Calculated properties

Task: estimate the r2SCAN result for the 4H polytype of SiC containing 10^17.8 Al dopant atoms/cm³ after 1600 °C growth in a 10^−1 bar hydrogen ambient with anion share 1 followed by annealing at 1200 °C (remark: hydrogen from H2 or its compound with the anion, whichever gives it the lower chemical potential; an upper limit).
Answer: log10 of the compensating charge per cm³ 12

Task: estimate the r²SCAN result for the (001) surface plane of Pd6Sr2Sb (C2/m).
Answer: surface energy 0.93 J/m²